Simulation summary

Compound, System, Method, Remark, Result
SiO2(101) surface (α-cristobalite) bearing 4.9 OH/nm² as single silanols, "reaction O-Mo(NMe2)3* → O-MoH(NMe2)2* + MeN=CH2 (β-hydride elimination; following O-H* + Mo(NMe2)4 → O-Mo(NMe2)3* + HNMe2; the grafted Mo is bonded to one O of the surface), in-plane supercell area 1.63 nm²", rev-vdW-DF2//r2SCAN+rVV10, not checked against measurements, "ΔEr to the adsorbed product state, prior to desorption 0.46 eV"
the reaction Co(CO)(NO)* → Co(CO)* + NO* on Si-terminated CoSi2(111), -, rev-vdW-DF2, this method puts whole depositions too far uphill, reaction energy at infinite separation of the adsorbed species -0.10 eV
clean (110) surface of copper, "reaction SiMe3(NMe2) → SiMe3* + NMe2* (SiMe3(NMe2) = (dimethylamino)trimethylsilane), in-plane cell area 1.08 nm²", rev-vdW-DF2//r2SCAN+rVV10, not checked against measurements, reaction energy from the separated reactants to the adsorbed products -0.72 eV
fragmentation Ta(NH2)Cl5(a) → TaCl5(a) + NH2(a) on (10-11)-oriented ε-TaN with nitrogen termination, -, optB88-vdW//rev-vdW-DF2, this method puts whole depositions too far uphill, reaction energy at infinite separation of the adsorbed species -2.51 eV
*SiCl4 → *SiCl3 + *Cl over W(110), -, RPBE//rev-vdW-DF2, not checked against measurements, reaction energy at infinite separation of the adsorbed species -2.48 eV
otherwise bare Si(001)-(2×1) with one P atom immediately beneath the site, "reaction PH2* → PH* + H* (decomposition of an adsorbed fragment; the group's H moves to a surface Si atom that is two bonds from its site, and its P atom bonds to a surface Si atom that is two bonds from its site) at the two atoms of one dimer (Si-PH2 and Si-H), in-plane supercell area 2.36 nm²", HSE06-D3(BJ)//r2SCAN+rVV10, not checked against measurements; a bare dimer is flat rather than buckled in some state, "reaction energy (negative = exothermic) -0.04 eV; reaction energy to the product, at the best site found -0.79 eV"
HCOOH* → HCOO* + H* on Mo(110) precovered with 8.9 Cl/nm², slab cell with a surface area of 1.12 nm², rev-vdW-DF2, "not checked against measurements; the layer rearranges into a higher form than its reference, and a lower one may exist", reaction energy at infinite separation of the adsorbed species -0.26 eV
surface reaction AlH2(N(CH3)3)(ads) → AlH2(ads) + N(CH3)3(ads) on Ir(111), -, r2SCAN+rVV10//rev-vdW-DF2, this method puts whole depositions too far uphill; a bond is so stretched that an adsorbate may be little more than its pieces, reaction energy at infinite separation of the adsorbed species 0.43 eV
*CH3COH → *CH2COH + *H over Rh(111), -, RPBE//rev-vdW-DF2, not checked against measurements, reaction energy at infinite separation of the adsorbed species 0.17 eV
reaction SiC* → C* + Si* on Si-terminated TaSi2(10-12), -, RPBE//rev-vdW-DF2, not checked against measurements; the surface itself rearranges, reaction energy at infinite separation of the adsorbed species 0.92 eV
the reaction Ru(OH)* → Ru* + OH* on Ru(10-15), -, RPBE//rev-vdW-DF2, this method puts whole depositions too far uphill, reaction energy at infinite separation of the adsorbed species -0.19 eV
a-HfO2 slab with 6.7 surface OH per nm², "reaction Hf(NEtMe)4 → HfC12H32N4(H)* (in which the surface's O-H bond parts, with what it took from the surface in brackets; Hf(NEtMe)4 = tetrakis(ethylmethylamido)hafnium) at a full inhibitor layer of aniline (bound by aniline + OH* → C6H6N* + H2O; 4.2 per nm²), in-plane cell area 1.19 nm²", optB88-vdW//r2SCAN+rVV10, "not checked against measurements; a product has no bond to the surface, and might desorb; a surface atom is drawn up, over an unknown barrier; one patch of a glass that a learned potential made", reaction energy from the separated reactants to the adsorbed products 0.45 eV